When a boron–boron defect pair (B_Si–B_Si) in β-Si₃N₄ (charge -1, spin 1/2, about Cs symmetry, nucleus: N with 1 B at 1.59 Å and 2 Si at 1.73 Å, 2.65 Å from the atom with the most spin, mean of 2 alike) is calculated with PBEsol on HSE06 geometries, the ¹⁴N Fermi contact hyperfine constant is 2.51 MHz, the dipolar hyperfine coupling T of ¹⁴N (A∥ = A_iso + 2T) is 1.44 MHz, the CQ(¹⁴N) is -2.41 MHz and the spin density integrated over the atom's Voronoi cell is 0.025 electrons. We ran DD-PBE0 on HSE06 geometries on an aluminum-site vacancy (V_Al) in wurtzite AlN (charge -1, spin 1, about Cs symmetry, nucleus: N with 4 Al at 1.89 to 1.93 Å, 2.88 Å from the atom with the most spin, mean of 3 alike) and found that its ¹⁴N Fermi contact hyperfine constant is 1.93 MHz, its dipolar hyperfine coupling T of ¹⁴N (A∥ = A_iso + 2T) is 1.04 MHz, its CQ(¹⁴N) is 0.12 MHz and its spin density integrated over the atom's Voronoi cell is 0.035 electrons. When a titanium interstitial defect (Tiᵢ) in hexagonal GaN (charge +2, spin 1, about C3v symmetry, nucleus: N with 4 Ga at 1.91 to 1.95 Å, 4.14 Å from the atom with the most spin, mean of 3 alike) is calculated with DFT-HSE06, the ¹⁴N Fermi contact hyperfine constant is 1.45 MHz, the dipolar hyperfine coupling T of ¹⁴N (A∥ = A_iso + 2T) is 0.14 MHz, the CQ(¹⁴N) is 0.30 MHz, the EFG asymmetry parameter η is 0.11, the spin density integrated over the atom's Voronoi cell is 0.004 electrons and the site-projected net spin of s character (PAW sphere) is 0.001 electrons.